First-principles data

formula	symmetry	system	method	remark	result
zinc-blende InP	F-43m	Si on the In site paired with Cd on the In site, charge 0, atom: P with 1 Si at 2.26 Å, 2 In at 2.60 Å and 1 Cd at 2.61 Å, 2.3 Å from the defect	HSE06 ΔSCF on r²SCAN geometries	such values missed their lab check, which had only other elements; one k-point can split like atoms by about 0.3 eV	ΔE_B(P 2p) relative to the perfect crystal 0.19 eV
cubic GaP	-	H interstitial paired with Mg on the Ga site, charge 0, atom: P with 3 Ga at 2.32 to 2.34 Å and 1 Mg at 2.39 Å, 2.4 Å from the defect	r²SCAN ΔSCF	such values missed their lab check, which had only other elements; one k-point can split like atoms by about 0.3 eV	ΔE_B(P 2p) relative to the perfect crystal -0.48 eV; initial-state contribution to the P 2p core-level shift relative to the perfect crystal -0.59 eV; final-state relaxation contribution to the P 2p BE shift from the perfect-lattice value 0.11 eV